DFT results

Crystal, Space group, Functional, Hyperbolic spectral bandwidth Δ(ħω) [eV], Average interband contribution to Im(ε) in the 800–2500 nm range
triclinic SnGaMg, P-1, DFT (r2SCAN), 0.00, 62
rhombohedral SnRh4Mg2Y, R-3m, DFT (r2SCAN), 0.00, 36
Ni2PdZn8, C2/m, DFT (r2SCAN), 0.00, 34
monoclinic Pt6La2Ge, C2/m, DFT (r2SCAN), 0.00, 32
orthorhombic Zn5Mg7Ca, Imm2, DFT (r2SCAN), 0.00, 64
orthorhombic Zn3PtBa, Cmcm, DFT (r2SCAN), 0.00, 36
Sr2Ag4Zn5, Fmmm, DFT (r2SCAN), 0.00, 31
Sr2Ag3ZnAl4, P-4m2, DFT (r2SCAN), 0.00, 28